Calculations on the neutral v_Na defect (site 1 of 3) in Na2MnSiSe4 in No. 81 (32 atoms/cell) with PBEsol+DMFT yield a highest long-lived on-site d-electron moment in the paramagnetic (PM) phase of 4.805 μB and an instantaneous d-shell moment (maximum over sites) of 4.826 μB.

With PBEsol+SOC, we obtain for Ta2WCo9 (0001) in No. 164 (film 6.2 angstroms in thickness) a net magnetic moment μ of 0.49 μB per atom.

With PET-OMat-S (machine-learned potential), we obtain for PdNi2Ge2 in No. 6 a G_VRH of 39.96 GPa, a VRH Young's modulus of 109.8 GPa, a Poisson's ratio (Voigt–Reuss–Hill average) of 0.374, a polycrystalline P-wave velocity of 4.717 km/s, a transverse elastic wave velocity in the polycrystal of 2.118 km/s and a Debye temperature from elastic constants of 296.8 K.

Calculations on the neutral v_Ca defect in CaSc4NiO8 in No. 160 (56 atoms/cell) with r2SCAN+rVV10 yield a total magnetic moment per cell of 6 μB and a maximum site-projected spin moment of 1.651 μB.

With AM05, we obtain for Ca4CuGa in I422 a DOS within ~0.4 eV of EF of 0.886 states/eV per atom.

With rVV10, we obtain for Cu substituting for Ge in GeF2 in P212121 (1 in 8) a total magnetic moment per cell of 1 μB and a maximum site-projected spin moment of 0.654 μB.

Calculations on the neutral Hf_In defect in Hf2Zn3In in No. 69 (36 atoms/cell) with r2SCAN+rVV10+SOC yield a DOS within ~0.4 eV of EF of 0.475 states/eV per atom.

With DFT-PBEsol, we obtain for the neutral H_i defect in WPt12 in No. 204 (26-atom supercell, W-rich conditions) a formation energy E_f of -0.04 eV.

Calculations on Al substituting for Cd in CdCr2S4 in I41/amd (1 in 4) with PET-OMat-S (machine-learned potential) yield a ΔE_sub of -0.83 eV.

Calculations on Ag substituting for Fe in rhombohedral BiFeO3 in R3c (1 in 8) with DFT-PBEsol yield a total magnetic moment per cell of 3 μB and a maximum site-projected spin moment of 3.541 μB.

Calculations on Ti6N5 (110) in No. 12 (film 12.8 angstroms in thickness) with HISS yield a calculated energy band gap of 0.00 eV.

Calculations on the (0001) surface of WNi3 in P63/mmc (8.4 Å film) with MACE-MPA-0 (machine-learned potential) yield a specific surface energy of 2.54 J/m².